crystal; space group; system; functional; result
HfBeC; P63/mmc; -; r2SCAN; volume 10.0 Å³ per atom
rhombohedral LiMgNaSe₄Sn₂; R3m; -; r²SCAN+rVV10; volume 24.7 Å³ per atom
alpha-pentatantalum trisilicide; -; dilute solid solution of copper; r2SCAN; "Cu solution enthalpy 0.64 eV; copper solution energy E_sol at saturation 0.81 eV; V(cell with one Cu solute) − V(pristine cell) 0.0 Å^3; change in heat of solution ΔH_sol on going from the elemental reference to saturation 0.17 eV"
hexagonal As₃Ba₃Ca₂; P6₃/mcm; -; r²SCAN+rVV10; B_0 37 GPa
cubic HgRh₂S₄; Fd3̄m; -; r2SCAN; "modulus of rigidity (G) 38 GPa; Young's modulus E 102 GPa"
triclinic AgF₂₈Pt₅; P1̄; -; r2SCAN; formation energy per atom -1.31 eV atom⁻¹
D022 Pd₃Ta; I4/mmm; -; r2SCAN; magnetic moment 0.00 μB per atom
orthorhombic B₂RuV₂; Pmmn; -; PBEsol; "ρ_calc 7.60 g/cc; energy above the convex hull of competing phases 61 meV atom⁻¹; DOS at E_F 0.39 per eV per atom"